First-principles data

Within LAK with a full core hole on r2SCAN geometries, an O atom (neighbours Ga at 2.01 Å (which has 5 O), Ga at 2.03 Å (5 O), In at 2.10 Å (5 O), In at 2.39 Å (6 O)) in amorphous indium gallium zinc oxide with an atomic ratio of In:Ga:Zn = 2:3:1 (defect-free, quenched sample 8, 1 eV broadening, energy scale calibrated to ZnO's measured peak) (remark: not checked against measurements; a learned potential made the glass) is found to have an absolute height of the 1st of 4 peaks in the oxygen K-edge absorption spectrum of 1.19 Mb, a peak absorption cross section at the oxygen K edge (2nd peak out of 4) of 0.71 Mb, an absolute height of the 3rd of 4 oxygen K-edge absorption peaks of 0.63 Mb and an oxygen K-edge X-ray absorption cross section at peak 4 of 4 of 0.40 Mb.